Calculated properties

PET-OMat-S (machine-learned potential) predicts that the (0001) surface of Pt2Si3 in P63/mmc (6.0 Å film) has a surface energy σ of 1.01 J/m^2.
DFT (PBEsol) predicts that the (100) surface of VMnSi4 in C2/m (11.3 Å film) (remark: doubtful) has a surface energy σ of 2.35 J/m^2.
DFT (r2SCAN) gives the (0001) surface of α-quartz SiO2 in P3221 (9.1 Å film) a surface energy σ of 2.57 J/m^2. Measurements on SiO2 (quartz, P3121) find a mean surface energy of 0.78 J/m² (powder).
PET-OMat-S (machine-learned potential) predicts that a (11-20)-oriented Y3C2Br surface in P-3m1, No. 164 (film thickness 3.6 Å) has a surface energy σ of 0.97 J/m^2.
DFT (PBE) predicts that the (10-10) surface of HfMoP in P-62m (18.0 Å film) has a surface energy σ of 2.23 J/m^2.
vdW-DF gives a (111)-oriented L12 Fe3Pd surface (film thickness 6.4 Å) (remark: doubtful: it includes the strain energy of another functional's geometry) a surface energy σ of 1.79 J/m^2.
DFT (r2SCAN) predicts that a (101)-oriented CuO surface in P42/mmc, No. 131 (film thickness 10.2 Å) (remark: doubtful: it includes the strain energy of another functional's geometry) has a surface energy σ of 0.84 J/m^2.
DFT (PBEsol) predicts that a (11-20)-oriented AlB2P2As surface in P3m1, No. 156 (film thickness 5.0 Å) has a surface energy σ of 0.98 J/m^2.
DFT (PBE) predicts that a (100)-oriented Mn2Cu3 surface in C2/m, No. 12 (film thickness 3.7 Å) (remark: doubtful: it includes the strain energy of another functional's geometry) has a surface energy σ of 1.97 J/m^2.
DFT (PBE) predicts that the (11-20) surface of AuCu2 in P-3m1 (7.0 Å film) has a surface energy σ of 1.07 J/m^2.
PET-OMAD-S (machine-learned potential) predicts that a (11-20)-oriented Zr4C3N surface in R-3m, No. 166 (film thickness 5.0 Å) has a surface energy σ of 3.53 J/m^2.
PET-OMat-S (machine-learned potential) predicts that a (010)-oriented CaSb2 surface in P21/m, No. 11 (film thickness 4.3 Å) has a surface energy σ of 0.43 J/m^2.
DFT-LDA predicts that a (001)-oriented AgCuSn surface in I4/mmm, No. 139 (film thickness 12.6 Å) (remark: doubtful: it includes the strain energy of another functional's geometry) has a surface energy σ of 0.70 J/m^2.
MACE-MPA-0 (machine-learned potential) predicts that a (010)-oriented GeSn2N4 surface in P21/m, No. 11 (film thickness 8.3 Å) has a surface energy σ of 1.31 J/m^2.
PET-OMAD-S (machine-learned potential) predicts that a (100)-oriented SbSe3 surface in P4/mmm, No. 123 (film thickness 8.7 Å) has a surface energy σ of 0.08 J/m^2.
DFT (PBE) gives a (11-20)-oriented PbSnSSe surface in R3m, No. 160 (film thickness 6.4 Å) a surface energy σ of 0.35 J/m^2.